PBEsol on HSE06 geometries predicts that an N vacancy (charge +1; 3.3 Å into the Al0.25Ga0.75N from the interface at the N face (000-1) of Al0.25Ga0.75N; nearest its centre are Ga at 1.8 Å, Ga at 1.9 Å and Ga at 2.1 Å) in a stack of Si3N4/Al0.25Ga0.75N (polar faces) (remark: atoms' shifts narrowly missed their lab check; one small model of the interface) has an initial-state Ga 2p XPS shift produced by the defect at a single atomic site 1.8 Å from its center of 0.82 eV, an initial-state Ga 2p XPS shift produced by the defect at a single atomic site 1.9 Å from its center of 0.81 eV, an initial-state Ga 2p XPS shift produced by the defect at a single atomic site 2.1 Å from its center of 0.89 eV, an initial-state Al 2p XPS shift produced by the defect at a single atomic site 2.2 Å from its center of 1.11 eV, an initial-state N 1s XPS shift produced by the defect at a single atomic site 2.8 Å from its center of 0.83 eV and an initial-state N 1s XPS shift produced by the defect at a single atomic site 3.0 Å from its center of 0.58 eV.